crystal  theory  remark  result
cobalt-zirconium-silicon glass (76 at.% Co, 12 at.% Zr and 12 at.% Si)  r2SCAN  a learned potential made the glass  dens. 8.015 g/cc; mean number of nearest neighbours 12.3; average nearest-neighbor bond length 2.589 Å; ΔE_form -0.111 eV per atom
amorphous germanium-arsenic-selenium (13 at.% Ge, 16 at.% As and 71 at.% Se)  r2SCAN with HSE06's shift  a learned potential made the glass  n at 1550 nm 2.590
amorphous Si33Te49Se18  r2SCAN with HSE06's shift  a learned potential made the glass  n at 1550 nm 2.702
zirconium-nickel-phosphorus glass (39 at.% Zr, 38 at.% Ni and 23 at.% P)  r2SCAN  a learned potential made the glass  dens. 6.915 g/cc; mean number of nearest neighbours 11.2; average nearest-neighbor bond length 2.768 Å; ΔE_form -0.779 eV per atom
amorphous Hf-Sc-Y-Zr-O (cation ratio Hf:Sc:Y:Zr = 49:22:18:11)  r2SCAN  a learned potential made the glass  total dielectric constant (electronic + ionic) 21.0
amorphous Si62Mg29P9 oxide  r2SCAN with HSE06's shift  a learned potential made the glass  calculated Tauc optical gap 6.56 eV; n at 633 nm 1.531
amorphous (Ti0.22Te0.78)O2  r2SCAN with HSE06's shift  a learned potential made the glass  calculated Tauc optical gap 3.42 eV; n at 633 nm 2.253
amorphous Al-Ti-O (cation ratio Al:Ti = 58:42)  r2SCAN  a learned potential made the glass  total dielectric constant (electronic + ionic) 16.8